With LDA, we obtain for the neutral point defect Ni_Y (site 1 of 2) in NiPY (P63/mmc) (pure-element reservoirs, 36-atom supercell) (remark: doubtful: it includes the strain energy of another functional's geometry) a defect formation energy of 4.55 eV.
Calculations on the (100) surface of Sc4SiSe3 (I4/mmm) (5.4 Å film) with r2SCAN yield a calculated E_gap of 0.00 eV.
With rVV10, we obtain for PuBr3-type neodymium(III) bromide (remark: doubtful: differences from other cells or methods may come from unequal k-meshes, smearings or other settings) a harmonic average of the effective mass of holes over crystal directions of 1.442 m_e.
Calculations on the AsLaSSr(11-20) surface (R3m) (6.5 Å thick film) with N12-SX yield a calculated E_gap of 1.00 eV.
With PBEsol, we obtain for CsAgCdTe2 (I-4m2) a Debye temperature Θ_D from the average sound velocity of 109.6 K.
With r2SCAN, we obtain for the neutral point defect V_F in copper trifluoride (P6322) (simulation box of 24 atoms) (remark: doubtful: the cells may be in different spin or electronic states, so their differences needn't come from the stated change) a net spin magnetisation per cell of 1 μB.
Calculations on a neutral Ag vacancy (11-fold site) in Ag5InF8 (I-4) (28-atom cell, from the pure elements) with PBEsol yield a defect formation energy of 0.31 eV.
With HISS, we obtain for the MoRu3V2(110) surface (P4/mmm) (8.2 Å thick film) a work function of 4.68 eV.